Calculated properties

compound; symmetry; case; functional; remark; result
cubic pyrochlore Ca2Ta2O7; -; silver substituting for calcium (Ag_{Ca}), 1 in 8; vdW-DF2; -; "net spin magnetization integrated over the cell 0.999 Bohr magnetons; maximum local spin moment 0.431 Bohr magnetons"
O9 Sn1 Sr3 Ti2; P-3m1; neutral strontium vacancy defect (Vac_{Sr}) (site 1 of 2), 30-atom cell; r2SCAN; doubtful; net spin magnetization integrated over the cell 2 Bohr magnetons
LaLuNb2O8; P2; neutral Li interstitial, 24-atom cell; PBEsol; -; "net spin magnetization integrated over the cell 1 Bohr magnetons; maximum local spin moment 0.137 Bohr magnetons"
KNa2SbCl6; R3; neutral K interstitial, 30-atom cell; r2SCAN; -; "net spin magnetization integrated over the cell 0.993 Bohr magnetons; maximum local spin moment 0.370 Bohr magnetons"
Ge2 Mn2 Yb1; I4/mmm; neutral germanium vacancy defect (Vac_{Ge}), 25-atom cell; PBEsol; -; "net spin magnetization integrated over the cell 22.11 Bohr magnetons; maximum local spin moment 2.441 Bohr magnetons"
ilmenite-type NiTiO3; -; chlorine substituting for oxygen (Cl_{O}), 1 in 24; r2SCAN+rVV10; not the ground state; "net spin magnetization integrated over the cell 15 Bohr magnetons; maximum local spin moment 1.649 Bohr magnetons"
Hf1 Lu1 O5 Sc1; Cmc2_1; chlorine substituting for oxygen (Cl_{O}) (site 2 of 5), 1 in 20; PBEsol; -; "net spin magnetization integrated over the cell 1 Bohr magnetons; maximum local spin moment 0.064 Bohr magnetons"
Al1 In6 P5 Sb2; R3m; sulfur substituting for phosphorus (S_{P}) (site 2 of 5), 5% S; HSE06; doubtful; "net spin magnetization integrated over the cell 0.004 Bohr magnetons; maximum local spin moment 0.001 Bohr magnetons"